Simulation summary

Compound	Symmetry	Case	Method	Result
Cd2Mg6S5Te3	P3m1	-	r2SCAN	CBM effective mass 0.29 m_0
CrV3P4	Pm	-2% biaxial strain in the (001) plane	HSE06	total energy per atom referenced to zero strain 10.44 meV/atom; mean biaxial stress (tension positive) -6.894 GPa